First-principles data

Crystal, Space group, Method, Result
PtY4Zn3, P4/mmm, r2SCAN meta-GGA, avg. Bader charge (Y) 1.55 e; avg. Bader charge (Pt) -2.01 e; avg. Bader charge (Zn) -1.40 e
CuGe2LaPt, I-4m2, r2SCAN meta-GGA, dNN(Cu–Ge) 2.50 Å; dNN(Pt–Ge) 2.50 Å; dNN(La–Ge) 3.30 Å
GdRh3Si2, P6/mmm, r2SCAN meta-GGA, ε2^inter(3 eV) 9.8; ε2^inter(5 eV) 6.9
InSc2Sn3, I41/amd, r2SCAN meta-GGA, Vzz(Sc) 0.16 ×10²¹ V/m²; EFG asymmetry (Sc) 0.02; size of the Sc NMR quadrupolar coupling CQ 0.858 MHz; highest NQR transition frequency for Sc 0.184 MHz; Vzz(In) 1.23 ×10²¹ V/m²; EFG asymmetry (In) 0.00
LaPd2Al4, Pnma, r2SCAN meta-GGA, Vzz(La) 4.25 ×10²¹ V/m²; EFG asymmetry (La) 0.61; size of the La NMR quadrupolar coupling CQ 21.2 MHz; highest NQR transition frequency for La 4.36 MHz
LaO9Sr2V3, C2/m, r2SCAN+U shifted to the HSE06 gap, zero-frequency electronic refractive index 2.71; ε∞ 7.36; optical constant n at 589 nm 3.21; long-wavelength refractive-index anisotropy 0.400; Δn at 589 nm 3.090; photon energy at which the direct absorption coefficient reaches 1 μm⁻¹ 1.70 eV
Al2HfPt, Cmcm, r2SCAN meta-GGA, elastic stiffness C44 56.1 GPa; elastic stiffness C55 114 GPa; elastic stiffness C66 71.6 GPa
antiperovskite Fe3NPd, -, r2SCAN meta-GGA, local magnetic moment on Fe 2.70 μB; local magnetic moment on Pd 0.37 μB; local magnetic moment on N 0.05 μB
strontium tin oxide, P21/c, r2SCAN meta-GGA, avg. Bader charge (Sr) 1.61 e; avg. Bader charge (Sn) 2.51 e; avg. Bader charge (O) -1.37 e
C4Cl4S3, P-1, r2SCAN+rVV10, C 2p orbital occupancy per atom 3.0; S 3p orbital occupancy per atom 3.8; occupied S 3p band centre relative to the VBM -3.59 eV; Cl 3p orbital occupancy per atom 5.1; occupied Cl 3p band centre relative to the VBM -3.53 eV
Co5Ni6Pt, Cmmm, r2SCAN meta-GGA, "relative change in magnetic moment per unit volumetric strain, (dM/M)/(dV/V) 0.54; incompressibility K 221 GPa"
Ag3Ba2MgSn4, P-4m2, r2SCAN meta-GGA, elastic stiffness C11 79.1 GPa; elastic stiffness C12 28.0 GPa; elastic stiffness C13 43.6 GPa; elastic stiffness C33 74.1 GPa; elastic stiffness C44 26.9 GPa; elastic stiffness C66 24.5 GPa
YCuZn, Pnma, r2SCAN meta-GGA, unscreened Drude plasma energy 3.77 eV; lowest principal unscreened plasma frequency 3.17 eV; lowest volume plasmon energy Ep 12.94 eV; plasmonic quality factor −ε1/ε2 at 633 nm 0.79; solar energy absorption of an opaque layer 33 %; T_lum (film thickness 10 nm) 36 %
Ba2Mg3Zn4, Cmce, r2SCAN meta-GGA, V/N 25.8 A^3/atom
GdK3O6Sb2, P-3m1, r2SCAN meta-GGA, net magnetic moment μ 0.58 μB/atom
Mo3Rh5, Cmmm, r2SCAN meta-GGA, ε2^inter(3 eV) 28; ε2^inter(5 eV) 8.1